{"compound": "Ga4In4Se3STe4", "system": "free-standing 2D crystal", "method": "LDA", "remark": "doubtful: it includes the strain energy of another functional's geometry", "energy of mixing from InGaSeTe and InGaSTe as such sheets [meV/atom]": -0.581}